Calculated properties

1. low-density non-crystalline InGaZnO4 (mass density 5.53 g/cm³), O atom (bonded to 1 Ga and 2 Zn; 3.51 Å from the defect) at interstitial H (charge +1; as a hydroxyl; nearest metals Ga at 2.3 Å, Zn at 2.6 Å, Zn at 2.9 Å, Zn at 3.6 Å and Zn at 3.6 Å): LAK on r2SCAN geometries (remark: such values missed their lab check; a learned potential made the glass; includes a lasting rearrangement of the glass) C_Q (e²qQ/h) of ¹⁷O 3.53 MHz
2. amorphous indium gallium zinc oxide with an atomic ratio of In:Ga:Zn = 4:2:3, O atom (bonded to 3 In; 2.79 Å from the defect) at an O vacancy holding one H (charge +1; as H on metal; the missing O was bonded to 3 In; nearest metals In at 2.0 Å, In at 2.5 Å, Zn at 2.8 Å, In at 2.9 Å and In at 3.3 Å): HSE06 on r2SCAN geometries (remark: such values missed their lab check; a learned potential made the glass) C_Q (e²qQ/h) of ¹⁷O 5.88 MHz
3. amorphous In-Ga-O with In:Ga = 3:1, O atom (bonded to 2 In and 1 Ga; 2.58 Å from the defect) at interstitial H (charge -1; as a hydroxyl; nearest metals Ga at 2.4 Å, Ga at 2.5 Å, In at 2.7 Å, Ga at 2.8 Å and In at 3.0 Å): DFT (r2SCAN) (remark: such values missed their lab check; a learned potential made the glass; it may ionize in a larger cell; metals trap two of the electrons, and in HSE06 such forms are almost never as stable as charge +1; includes a lasting rearrangement of the glass) C_Q (e²qQ/h) of ¹⁷O 4.47 MHz, η_Q 0.42